## tetragonal LaBiS (space group P4/nmm, no. 129)
RPBE results
remark: −0.08 eV on another face
adsorption energy of O less that of CO by RPBE: 0.41 eV

## rhombohedral Ca2Pd3Ag14 (space group R-3m, no. 166)
RPBE results
remark: +0.66 eV on another face
adsorption energy of O less that of CO by RPBE: 1.89 eV